TiSiC$_{2}$ (space group P3m1, No. 156), (11$\bar{2}$0) surface plane, d$_{slab}$ = 6.5 Å; HSE06; ionization energy 4.56 eV
GeTe (space group P4/m, No. 83), (100) surface plane, d$_{slab}$ = 11.1 Å; HISS; ionization energy 4.85 eV
BaAgSF (space group P4/nmm, No. 129), (100) surface plane, d$_{slab}$ = 4.2 Å; HISS; ionization energy 5.08 eV
LuAgTe$_{2}$ (space group P$\bar{4}$2$_{1}$m, No. 113), (101) surface plane, d$_{slab}$ = 7.7 Å; PBEsol; ionization energy 5.33 eV
InAl$_{4}$N$_{2}$P$_{3}$ (space group R3m, No. 160), (11$\bar{2}$0) surface plane, d$_{slab}$ = 5.5 Å; r²SCAN; ionization energy 5.43 eV
SnPt$_{2}$O$_{6}$ (space group C2/m, No. 12), two-dimensional structure, 2 monolayers; mTASK; ionization energy 7.03 eV
Ag$_{2}$ZrCl$_{6}$ (space group R$\bar{3}$, No. 148), (0001) surface plane, d$_{slab}$ = 11.7 Å; TASK; ionization energy 7.26 eV
Ba$_{2}$CN$_{2}$I$_{2}$ (space group C2/m, No. 12), (010) surface plane, d$_{slab}$ = 11.9 Å; PBEsol; ionization energy 4.86 eV
LiSeAsS (space group Cm), (010) surface, 7.9 Å film; TASK; ionization energy 5.33 eV
K2NaNbSe4, (100) film, about 12 Å thick (on the ordered crystal's own axes), with Te for the outermost Se; r²SCAN; ionization energy 5.91 eV
CaI$_{2}$ (space group R$\bar{3}$m, No. 166), two-dimensional structure, 4 monolayers; PBEsol+D3(BJ); ionization energy 6.62 eV
BaCuAs (space group I4$_{1}$md, No. 109), (110) surface plane, d$_{slab}$ = 4.7 Å; HSE06; ionization energy 3.15 eV